Fe7Co5Ni2 (Cmmm) | PBE | volume per atom 11.5 Å³/atom
ScInAl2O6 (Cm) | MACE-MPA-0 (machine-learned potential) | ΔHf -2.78 eV per atom